Computed values

| Compound | Symmetry | Case | Theory | Remark | Maximum zone-center phonon frequency (no LO-TO splitting) [cm⁻¹] |
|---|---|---|---|---|---|
| NbMoCSi | P3m1 | - | GGA-PBEsol | without LO-TO splitting | 636 |
| InGaAlP3 | P3m1 | - | GGA-PBEsol | without LO-TO splitting | 435 |
| CsCl-type cobalt aluminide | - | ε = +2.25% along [110], all other strain components zero | SevenNet-l3i5 (machine-learned potential) | without LO-TO splitting | 304 |
| theta-Al2Cu | - | 3 GPa | PET-OMAD-S (machine-learned potential) | without LO-TO splitting | 338 |